Mg at the Σ11 (332)[1-10] symmetric tilt grain boundary in fcc Cu, 0.83 solute atoms per nm² / RPBE (remark: the same calculation in r2SCAN missed its lab check) / segregation energy at the most stable site, relative to the most stable site in bulk Cu (negative = bound) -0.41 eV